Crystal & Case & Method & d_min(Ti–N) [angstrom] & Longest Ti–N bond [angstrom] & Titanium–nitrogen bond distance to the adsorbate [angstrom] \\
\hline
bare, unpassivated (100) TiN & surface Ti atom (bonded to 5 N, and to N of the adsorbate; 0.1 Å below the adsorbate-free surface's top heavy atom) beside intact adsorbed 1,2,4-triazole, surface concentration Γ = 0.86 nm⁻² & r2SCAN+rVV10 & 2.08 & 2.15 & 2.24 \\